Simulation summary

CsCl-structured IrAl(110) with a thin Al2O3 capping layer made by melt-quenching, surface cell of 101 Å², layer of 49 atoms/nm², ensemble average over 2 samples
functional: r²SCAN
remark: not checked against measurements; a learned potential made the layer; a wider cell would probably scatter more
k∥-conserving fraction of electron reflection: 0.85
interband share of electron reflection: 0.08